Simulation summary

Crystal  Symmetry  Method  Remark  Result
SnSi5C2Ge4  Pm  PET-OMAD-S (machine-learned potential)  -  Voigt–Reuss–Hill shear modulus 35.91 GPa; VRH Young's modulus 92.87 GPa
Ta2CSi  Pmc21, no. 26  PET-OMAD-S (machine-learned potential)  doubtful: it relaxed to a cell whose proportions differ from the given one's by over 8%  Voigt–Reuss–Hill shear modulus 69.36 GPa; VRH Young's modulus 183.1 GPa; isotropic Poisson ratio (VRH) 0.320; longitudinal wave velocity of the polycrystalline aggregate 4.752 km s⁻¹; transverse sound velocity v_t of the polycrystalline aggregate 2.446 km s⁻¹; elastic-constant Debye temperature T_D 335.2 K
C15 Zn2Zr  Fd-3m, no. 227  MACE-MPA-0 (machine-learned potential)  -  Voigt–Reuss–Hill shear modulus 50.87 GPa; VRH Young's modulus 129.8 GPa; elastic tensor component C11 169.3 GPa; elastic tensor component C12 60.34 GPa; elastic tensor component C44 48.59 GPa; isotropic Poisson ratio (VRH) 0.276
GaInNAs  R3m, no. 160  PET-OMat-S (machine-learned potential)  -  Voigt–Reuss–Hill shear modulus 24.40 GPa; VRH Young's modulus 66.00 GPa; elastic tensor component C11 99.10 GPa; elastic tensor component C12 62.96 GPa; elastic tensor component C13 48.95 GPa; elastic tensor component C33 158.2 GPa
antiperovskite AuCa3N  -  SevenNet-l3i5 (machine-learned potential)  -  Voigt–Reuss–Hill shear modulus 28.14 GPa; VRH Young's modulus 71.81 GPa; elastic tensor component C11 100.5 GPa; elastic tensor component C12 29.87 GPa; elastic tensor component C44 24.18 GPa
MoAg  R-3m  MACE-MPA-0 (machine-learned potential)  -  Voigt–Reuss–Hill shear modulus 25.15 GPa; VRH Young's modulus 71.45 GPa; ΔE relative to Cmmm 42.24 meV/atom; isotropic Poisson ratio (VRH) 0.420; longitudinal wave velocity of the polycrystalline aggregate 4.219 km s⁻¹; transverse sound velocity v_t of the polycrystalline aggregate 1.564 km s⁻¹
Zr2SrBaO6  Pmm2, no. 25  rigid-ion Morse (force field)  doubtful  Voigt–Reuss–Hill shear modulus 101.7 GPa; VRH Young's modulus 257.0 GPa; isotropic Poisson ratio (VRH) 0.263; longitudinal wave velocity of the polycrystalline aggregate 7.429 km s⁻¹; transverse sound velocity v_t of the polycrystalline aggregate 4.212 km s⁻¹; elastic-constant Debye temperature T_D 570.7 K
ordered SrCl0.4Br1.6  P4/n, no. 85  PET-OMAD-S (machine-learned potential)  -  Voigt–Reuss–Hill shear modulus 14.20 GPa; VRH Young's modulus 36.57 GPa; elastic tensor component C11 54.67 GPa; elastic tensor component C12 23.05 GPa; elastic tensor component C13 18.63 GPa; elastic tensor component C33 35.64 GPa